DFT results

formula & case & method & remark & ΔE$_B$(Zn 1s, initial state) with respect to the pristine-film Zn average [eV] & initial-state Zn 1s core-level binding energy shift relative to the same atom in the defect-free structure [eV] \\
\hline
amorphous InGaZnO$_4$ quenched at 270 K/ps & Zn atom (bonded to 5 O; to 4 O without the defect; 2.45 Å from the defect) at interstitial H (charge -1; as a hydroxyl; nearest metals Zn at 2.4 Å, Zn at 2.4 Å, In at 2.5 Å, Ga at 2.6 Å and In at 2.6 Å) & DFT (r2SCAN) & not checked against measurements; a learned potential made the glass; metals trap two of the electrons, and in HSE06 such forms are almost never as stable as charge +1; without the cell's charged background, about 0.2 eV higher per unit of positive charge; with the core hole its sign may differ & -0.40 & -0.27 \\